| compound | symmetry | system | functional | result |
|---|---|---|---|---|
| InGaAlAs3 | - | film, in (11-20) orientation,, approximately 8 Å thick, indexed in the ordered unit cell, with N on the outermost As sites | HSE06@PBE | computed band gap Eg 1.6 eV |
| half-Heusler LuPtBi | F-43m | - | DFT-PBEsol | DOS within ~0.4 eV of EF 0.092 states/eV per atom |